{"formula": "Cl6 Ge1 K2 Zn1", "sg": "R3, rhombohedral", "case": "-1.5% biaxial strain in the (10-10) plane", "xc": "B3LYP", "lowest optical phonon frequency at Γ (imaginary shown as negative) [cm⁻¹]": 35.74}